| Crystal | Symmetry | Method | Result |
|---|---|---|---|
| monoclinic Cl6 Cs1 Cu1 In1 | C2 | r²SCAN+rVV10 shifted to the HSE06 gap | refractive index at long wavelengths 1.68; electronic permittivity 2.84; refractive index at 589 nm 1.72; birefringence at long wavelengths 0.090; birefringence at 589 nm 0.110; Abbe number 27 |
| tetragonal Hf2 In3 | P4/m | r2SCAN | elastic constant (C16) -7.0 GPa |
| monoclinic Cu1 I1 Te2 | P21/c | r²SCAN+rVV10 | shear modulus 11.6 GPa; Young's modulus 29.3 GPa; Poisson ratio 0.26; density 5.90 g/cm³; hydrostatic bulk modulus 17.9 GPa; universal anisotropy index 2.7 |
| rhombohedral Ba1 Cl1 N1 Sr1 | R-3m | r²SCAN+rVV10 | energy above hull 9 meV/atom; cohesive energy 4.27 eV/atom; density 4.58 g/cm³ |